magnesium oxide, defect pair of Mg-site Ga and Mg-site Na (GaMg–NaMg), charge -1, spin 1/2, about C2v symmetry, nucleus: Mg with 6 O at 2.05 to 2.11 Å, 4.24 Å from the atom with the most spin, mean of 2 alike
functional: PBEsol on HSE06 geometries
remark: this charge is never the stable one
e²qQ/h for ²⁵Mg: -1.71 MHz
spin-up minus spin-down electron count in the atom's Voronoi cell: 0.010 electrons